| compound | space group | case | method | remark | result |
|---|---|---|---|---|---|
| Mo2VReS8 (molybdenum vanadium rhenium sulfide) | Imm2, no. 44 | ε_biax = +2.4% in the (010) plane, all other strains zero | r2SCAN+D3(BJ) | doubtful: the gap is so narrow that the bands may be inverted | direction-averaged hole mass m$_h$ (harmonic mean) 0.751 m₀ |
| NiPd$_2$Si$_8$Ti$_5$ | Pm | biaxially strained by +2% in the (001) plane, cell otherwise fixed | PET-OMat-S (machine-learned potential) | - | strain-induced change in total energy 10.69 meV per atom; mean in-plane stress σ$_∥$ (positive = tensile) 5.533 GPa |
| SrAu2ZnSn | F222 | F222 order | PBEsol | - | electronic density of states near the Fermi level (within about 0.4 eV) 0.440 states/eV per atom; configurational energy (I-4m2 ordering taken as zero) 3.529 meV per atom |
| MgCu2O3 | Pmmn | - | PBEsol+DMFT | - | largest long-lived d-shell local moment in the paramagnetic state 0.854 Bohr magnetons; maximum equal-time d-shell moment 0.937 Bohr magnetons |
| Br$_8$C$_{10}$N$_2$ | P2$_1$/c | - | HSE06+D3(BJ) | doubtful | conduction-band effective mass 2.62 m₀ |
| K$_6$OSe$_2$ | P-3m1 | - | LAK | - | median energy of optical transitions 6.158 eV |
| CGe$_6$Si$_3$ | R3m | +2% [0001] uniaxial strain | BEEF-vdW | - | electronic density of states near the Fermi level (within about 0.2 eV) 0.057 states/eV per atom |
| AuInNi$_2$Sn$_4$ | P-3m1 | - | r2SCAN | - | lattice parameter a 4.238 Å; unit-cell parameter c 10.63 Å; ρ 9.075 g/cm^3; mean NN distance 2.642 Å; shortest bond length from In to its first coordination sphere 2.665 Å; maximum first-shell bond length around indium 2.665 Å |